First-principles data

tetragonal tungsten disilicide by WC → density of states within about 0.2 eV of the Fermi level 0.090 states/eV per atom
VMn2Na3O8 (P-3m1, no. 164) by PBE+U → volume 12.8 Å³/atom